crystal & symmetry & case & theory & remark & result \\
\hline
LiMn$_3$S$_4$F$_2$ & #164 & $\mathrm{P_{S}}$ center (3-fold site), 1 in every 12 substituted & rVV10 & - & substitution energy 1.6 eV \\
BaIrSO & P21/m & - & r²SCAN & - & density 7.542 g/cm³; mean distance to the nearest neighbour 2.278 Å; lattice constant a 5.419 Å; lattice constant b 5.484 Å; lattice constant c 6.180 Å; β of the conventional cell 115.1 ° \\
(100) Nb$_6$Mo surface & #12 & 5.1 Å thick film & SOGGA & - & work function 4.1 eV \\
In$_5$Ga$_2$As$_3$Sb$_4$ & #8 & $\mathrm{V_{As}}^{0}$ center (next to 4 In), 42-atom simulation cell, with respect to the elemental phases & r²SCAN+D3(BJ)-ATM & doubtful & formation energy 2.4 eV \\
Al$_2$AsSb & #8 & $\mathrm{V_{Al}}^{0}$ center (next to 1 Al, 2 As and 4 Sb), 32-atom simulation cell, with respect to the elemental phases & HSE06 & doubtful: it includes the strain energy of another functional's geometry & formation energy 0.7 eV \\
Ti2PtAgAl2 & P-6m2 & (11-20) surface, 8.8 Å film & MVS & - & work function 4.7 eV \\
InGa$_6$As$_7$ & #44 & $\mathrm{Sn_{As}}$ center (site 4 of 4), 1 in every 14 substituted & PBEsol & - & substitution energy 1.4 eV \\
(11$\bar{2}$0) ZnAlAsS surface & #160 & 5.9 Å thick film & LDA & - & theoretical band gap 1.2 eV \\
In$_3$Ga$_2$P$_5$ & #8 & $\mathrm{Al_{In}}$ center (site 1 of 3), 1 in every 9 substituted & PET-OMat-S (machine-learned potential) & - & substitution energy -0.8 eV \\
VPdS$_2$ & #187 & - & r²SCAN+rVV10 & - & density of states within about 0.4 eV of the Fermi level 0.577 states/eV per atom \\
Mg$_3$Au$_2$Ag$_2$ & #166 & - & PET-MAD-S 1.6 (machine-learned potential) & - & formation energy -0.4 eV/atom \\
alpha-Cu$_3$V$_2$O$_8$ & #2 & - & PBEsol+DMFT & - & largest lasting moment of a d shell in the paramagnet 0.876 μB; largest instantaneous moment of a d shell 0.963 μB \\